Simulation summary

AuAl$_7$ [Fm-3m], point defect Ge$_{\mathrm{Al}}$ (next to 12 Al), 1 in 56 by AM05 (remark: doubtful) => DOS within ~0.4 eV of E$_F$ 0.370 states/eV per atom